Computed values

Calculations on the etch step *Al + *OH + HI(g) → *Al-I + H2O(g) (HI turning OH into H2O) on hydroxylated (0001) surface of α-Al$_2$O$_3$, with terminal and bridging OH at 5.1 and 5.1 nm⁻² respectively (cell area 1.37 nm²) with HSE06-D3(BJ)//r²SCAN+rVV10 (remark: not checked against measurements; a higher saddle may lie on the way; the saddle covers only a later part of the step; the saddle covers only part of the step; the saddle may be that of another motion) yield a backward activation energy E$_a$,b (adsorbed products as reference) of 0.26 eV.

Calculations on electron-impact ion-pair formation from gas-phase B(CF$_3$)$_2$ producing B(CF$_3$)⁻ and CF$_3$⁺ with CCSD(T)//ωB97X-D3(BJ) (remark: not checked against measurements) yield a thermochemical threshold at 0 K of 11.19 eV.

With r²SCAN, we obtain for interstitial In near the interface of amorphous SiO2 on amorphous InGaZnO4 (model 2) (0.6 Å into the amorphous SiO2 from interface 1, bonded to 6 O at charge +3, bonded to 6 O at charge +1) (remark: one site in one model; includes a wider rearrangement of the stack; not converged with the cell's size; the same calculation in HSE06 missed its lab check) a disproportionation energy U_eff for 2 D^q → D^(q+1) + D^(q−1), q = +2 of -1.33 eV.

Calculations on the reaction Ru(PF3)5(g) + 15 HCHO(g) → Ru(s) + 15 CO(g) + 5 PH3(g) + 15 HF(g) with r²SCAN+rVV10//rev-vdW-DF2 (remark: this method missed its lab check, putting depositions too far uphill) yield a free energy of reaction, ΔG$_r$, at 300 °C and a partial pressure of 1 bar for each gas of -0.34 eV.

With r²SCAN, we obtain for Ni_Ir at the (110) APB in AlIr (Pm$\bar{3}$m, No. 221) (R = 1/2[1$\bar{1}$1], after in-plane sliding away from the ideal structure) a μ(Ni) far from the fault of 0.53 Bohr magnetons.

With r²SCAN+rVV10, we obtain for a loss peak (mostly the O-H stretch of OH bonded to two Hf) in the infrared difference spectrum (after less before, reacting groups only, field normal to the surface, 20 cm-1 line width) of the step O-H* + O-MoO2Cl* → (O)2MoO2* + HCl (earlier: MoO2Cl2 binds at O-H and loses Cl as HCl) on hydroxylated (001)-oriented monoclinic HfO$_2$ surface with 7.6 × 10¹⁴ bridging OH/cm² (1.1 nm² surface cell) (remark: not checked against measurements; the product may have lower forms) an IR intensity loss per cell (equivalent single line of the same peak height) of 24 km/mol.

With r²SCAN-D4//ωB97X-D3(BJ), we obtain for the gas-phase ligand exchange SiCl(CH3)3 + SiCl(CH3)3 → SiCl2(CH3)2 + Si(CH3)4 (remark: not checked against measurements; one step's saddle wasn't found in DFT) a TS enthalpy at 298 K relative to separated reactants (singlet pathway, step 1 of 2) of 219.4 kJ/mol.

With LAK on r²SCAN geometries, we obtain for a Ga atom (neighbours O at 1.85, 1.87, 1.93 and 2.02 Å; H at 1.72 Å; nearest metal Ga at 2.89 Å; 1.72 Å from the defect) at interstitial H (charge -1; as H on metal; nearest metals Ga at 1.7 Å, In at 1.9 Å, Ga at 3.0 Å, Ga at 3.3 Å and In at 3.3 Å) in amorphous ternary oxide containing indium and gallium in a mole ratio of 1 to 2 (remark: such values missed their lab check; a learned potential made the glass; usually not the lowest form at this charge) a C_Q(⁷¹Ga) of -11.6 MHz and an asymmetry parameter η of the electric field gradient tensor of 0.10.

Calculations on an H atom (neighbours In at 1.86 Å (which has 4 O), In at 2.17 Å (5 O); nearest O at 2.39 and 2.51 Å) at interstitial H (charge -1; as H on metal; nearest metals In at 1.9 Å, In at 2.2 Å, In at 2.7 Å, In at 2.8 Å and Ga at 2.9 Å) in a-In–Ga–Zn–O with cation ratio In:Ga:Zn = 3:2:1 with HSE06 on r²SCAN geometries (remark: such values missed their lab check, which had only other elements; a learned potential made the glass; usually not the lowest form at this charge) yield a quadrupolar coupling C_Q(²H) of 0.042 MHz and an asymmetry parameter η of the electric field gradient tensor of 0.40.

With HSE06-D3(BJ)//r²SCAN+rVV10, we obtain for the reaction Si-H* + Al2Me6 → Si-Al2Me5* + CH4 (ligand exchange on a hydrogen-ended surface) on Si(100)-(2×1) with a monolayer of hydrogen (one H on every dimerized Si) (cell area 1.18 nm²) (remark: not checked against measurements) an E$_{ads}$ before reaction (negative = bound) of -0.64 eV, an overall reaction energy ΔE (isolated reactants → isolated products) of -1.07 eV, an energy change on going from infinitely separated reactants to surface-bound products, before any desorb of -1.28 eV and a volatile by-product desorption energy of 0.21 eV.

With GGA-PBEsol, we obtain for the band of the bend of OH bonded to Si (mixed with the motion of the slab's own bonds; Si-O stretch of OH bonded to Si; the 2nd highest in wavenumber of 3 such; one mode per cell) at the reacting site before the step O-H* + SiMe3(OEt) → O-SiMe2(OEt)* + CH4 on a-SiO$_2$ surface at a coverage of 4.1 OH/nm² (1.5 nm² surface cell) (remark: not checked against measurements; one small patch, and a learned potential made the glass; less sure, as it couples to atoms that were held; rough, from few k-points) a total in-plane IR intensity per cell (both components added) of 190 km/mol.

Calculations on Gd on Al's site in GaAl7N8 (Cm) (an ordered alloy, on the 2a site with 4 N neighbours at a mean 1.90 Å) with DD-RSH-CAM yield a most positive stable charge of 1 e and a q$_{min}$ (lowest stable charge state) of 0.00 e.